Calculated properties

1. PbSn (space group P6_3/mmc): PBE (remark: without LO-TO splitting) highest-frequency Γ mode without LO–TO splitting 96 cm-1
2. LiLaCdAs2 (space group Pmmm): PBEsol (remark: doubtful) mean density of states in a window of roughly ±0.2 eV centred on EF 0.341 states/eV per atom
3. La2Pt3Pd3 (space group P-4m2), (100) plane strained biaxially by +2%: LDA cell volume per atom 17.9 A^3/atom
4. Pb2Si2Ge3C (space group Fmm2), at the lattice parameters of Sn2Si2Ge3C: PBE total DOS at the Fermi energy 0.141 states/eV per atom